1. (010) orthorhombic HfZrO<sub>4</sub> surface (Pmmn), 7.1 Å slab: DFT (LDA) surface energy γ 1.4 J/m2
2. tetragonal Al<sub>3</sub>As<sub>2</sub>Sb (I-4m2), neutral Al<sub>Sb</sub>, 54-atom supercell, elemental reference states: SevenNet-l3i5 (machine-learned potential) formation energy 1.6 eV
3. tetragonal Cs<sub>2</sub>RbGa<sub>9</sub> (I-4m2): PET-OMat-S (machine-learned potential) θ<sub>D</sub>^el 226.3 K
4. (11-20) 3R-CaSi<sub>2</sub> surface (R-3m), 5.7 Å slab: WC (remark: doubtful) E<sub>vac</sub> − E<sub>F</sub> 2.7 eV
5. Pt2Si (I4/mmm), (100) surface, 4.0 Å film: DFT (PBE) density of states within about 0.2 eV of the Fermi energy 0.474 states/eV per atom
6. monoclinic Ga<sub>4</sub>AlAsP<sub>2</sub>Sb<sub>2</sub> (Cm): DFT (PBE) m<sub>e</sub>* 0.04 m_0
7. In2AlP2Sb (Imm2), (100) surface, 8.4 Å film: DFT (PBEsol) computed band gap 0.9 eV
8. tetragonal MnFeNi<sub>2</sub> (P4/mmm), Co<sub>Mn</sub>, dopant: Co, 25%: DFT (PBE) (remark: doubtful) unit-cell parameter a 3.623 angstrom, c-axis lattice parameter 3.527 angstrom, average bond length at the dopant site (12 nearest neighbors) 2.513 angstrom, atomic volume change ΔΩ/Ω<sub>0</sub> 1.401 %
9. monoclinic Cd<sub>3</sub>Zn<sub>2</sub>Se<sub>4</sub>Te (Cm): DFT (PBE) (remark: without LO-TO splitting) highest Γ-point phonon frequency 196 cm⁻¹
10. β-Ti<sub>3</sub>Au, Ag<sub>Au</sub>, 1 in every 8 substituted: DFT (r2SCAN) density of states within about 0.4 eV of the Fermi energy 1.022 states/eV per atom
11. (11-20) hexagonal LaY surface (P-6m2), 7.1 Å slab: DFT (LDA) surface energy γ 1.0 J/m2
12. Li4C2PN3 (Amm2), (110) surface, 8.0 Å film: DFT (PBEsol) EA 1.9 eV
13. rhombohedral LaScBiAlO<sub>6</sub> (R3): DFT (LDA) mean atomic volume 13 Å³/atom
14. tetragonal WCrO<sub>4</sub> (P-42<sub>1</sub>m), neutral V<sub>W</sub>, periodic cell with 24 atoms: DFT (PBEsol) total spin magnetic moment of the cell 1.937 Bohr magnetons, largest atomic spin magnetic moment 2.273 Bohr magnetons
15. (10-10) trigonal Al<sub>2</sub>InGa<sub>3</sub>Sb<sub>6</sub> surface (P31m), 19.7 Å slab: hybrid DFT (HSE06) ionization potential 4.9 eV
16. NbNi3 (Pmmn), (100) surface, 6.4 Å film: DFT (PBE) E<sub>vac</sub> − E<sub>F</sub> 4.7 eV